DFT results

Crystal	Symmetry	Theory	Formation energy [eV/atom]
YTeCl	No. 129	DFT-r2SCAN	-2.05